DFT results

Q: What does HISS give for interstitial hydrogen in amorphous indium gallium zinc oxide (In:Ga:Zn = 1:4:1) (174-atom sample no. 5, Fermi level at the conduction band minimum, against ½H2) (remark: a learned potential made the glass; not checked against measurements)?
A: The lowest formation energy over all sites for a hydroxyl next to two trapped electrons at charge -1 is -0.17 eV.

Task: estimate the HISS result for interstitial hydrogen in amorphous indium gallium zinc oxide (In:Ga:Zn = 2:1:1) (171-atom sample no. 6, Fermi level at the conduction band minimum, against ½H2) (remark: a learned potential made the glass; not checked against measurements).
Answer: most-stable-site formation energy (charge -1, only hydridic H counted at -1) 0.74 eV

Q: What does DD-PBE0 give for interstitial hydrogen in amorphous indium tungsten zinc oxide (In:W:Zn = 3:1:2) (155-atom sample no. 6, Fermi level at the conduction band minimum, against ½H2) (remark: a learned potential made the glass; not checked against measurements; includes a lasting rearrangement of the glass)?
A: The lowest formation energy over all sites for a hydroxyl next to two trapped electrons at charge -1 is -1.56 eV.

Q: What does DD-PBE0 give for interstitial hydrogen in amorphous indium tin zinc oxide (In:Sn:Zn = 1:1:1) (150-atom sample no. 2, Fermi level at the conduction band minimum, against ½H2) (remark: a learned potential made the glass; not checked against measurements; includes a lasting rearrangement of the glass)?
A: The lowest formation energy over all sites for a hydroxyl next to two trapped electrons at charge -1 is -0.48 eV.

Task: estimate the DD-PBE0 result for H_i in a-In-Ga-O (In:Ga = 1:1) (180-atom sample no. 7, Fermi level at the conduction band minimum, against ½H2) (remark: a learned potential made the glass; not checked against measurements).
Answer: most-stable-site formation energy (charge -1, only hydridic H counted at -1) 0.41 eV

Q: What does r2SCAN meta-GGA give for interstitial H in amorphous In2O3 (in cells of 150 atoms) (150-atom sample no. 4, Fermi level at the conduction band minimum, against ½H2) (remark: a learned potential made the glass; not checked against measurements)?
A: The E_f at the most stable site (q = +1) is -1.76 eV and the most-stable-site formation energy (charge -1, only hydridic H counted at -1) is 1.48 eV.

Task: estimate the HSE06 hybrid DFT result for interstitial H in amorphous Ga-Zn oxide (Ga:Zn = 1:1) (162-atom sample no. 4, Fermi level at the conduction band minimum, against ½H2) (remark: a learned potential made the glass; not checked against measurements; includes a lasting rearrangement of the glass).
Answer: lowest formation energy over all sites for a hydroxyl next to two trapped electrons at charge -1 0.13 eV

Q: What does r2SCAN meta-GGA give for interstitial H in amorphous In-Sn-Zn oxide (In:Sn:Zn = 4:1:1) (mean over samples, Fermi level at the conduction band minimum, against ½H2) (remark: a learned potential made the glass; not checked against measurements)?
A: The E_f at the most stable site (q = +1) is -1.67 eV and the most-stable-site formation energy (charge -1, only hydridic H counted at -1) is 1.27 eV.